Calculated properties

HSEsol run on Ni2CoFe2Mn (110) (space group P4mm, no. 99), t_film = 6.9 Å finished: computed band-gap energy = 0.00 eV
HSE06 hybrid DFT run on B-Ta2O5 finished: computed band-gap energy = 4.67 eV; vs experiment: Ta2O5 (phase not stated): band gap 4.0 eV (n-type)
HSE03 run on Mo2Ti (space group P-3m1, no. 164) finished: computed band-gap energy = 0.00 eV
DFT-LDA run on Y2CuGe6 (space group Amm2), (010) surface, 8.0 Å film finished: computed band-gap energy = 0.00 eV
HSE12 run on Al3NiTi2, film with its surfaces parallel to the (10-10) planes, thickness ≈ 9 Å, indices referred to the ordered cell, Si substituted for the outermost Al finished: computed band-gap energy = 0.00 eV
DFT (PBEsol) run on HgCd5O6 (010) (space group C2/m, no. 12), t_film = 15.0 Å finished: computed band-gap energy = 0.00 eV
DFT (PBEsol) run on ST12 Ge (100), hydrogen-terminated film, 8.9 Å thick finished: computed band-gap energy = 0.97 eV
HISS run on MoZrN2 (10-10) (space group P31m, no. 157), t_film = 15.1 Å finished: computed band-gap energy = 0.17 eV
vdW-DF3-opt2 run on Zr2RuGa3 (space group P63/mmc), (10-10) surface, 13.5 Å film finished: computed band-gap energy = 0.00 eV
GW (G0W0@r2SCAN) run on ZnKSb (11-20) (space group P-6m2, no. 187), t_film = 6.7 Å finished: computed band-gap energy = 2.29 eV
PBEsol+D3(BJ) run on MgK2GeSe4 (space group I-42m, no. 121) finished: computed band-gap energy = 2.02 eV
HISS run on AuCuCs2I6 (space group I4/mmm, no. 139) finished: computed band-gap energy = 1.88 eV
HSEsol run on WCoP2 (space group P6_3/mmc, no. 194) finished: computed band-gap energy = 0.00 eV
HSE06 hybrid DFT run on Nb2CuSi2 (space group Immm) finished: computed band-gap energy = 0.00 eV
r2SCAN+rVV10 run on PdCo2La6 (11-20) (space group P-31m, no. 162), t_film = 7.0 Å finished: computed band-gap energy = 0.00 eV
OFR2 run on Sn2Sb3O10 (space group C2/m, no. 12) finished: computed band-gap energy = 0.00 eV